First-principles data

With r²SCAN, we obtain for an atomically thin sheet of ZrTiSn2S8 (strained +3% along both in-plane axes) a conduction band minimum below the vacuum level of 6.36 eV.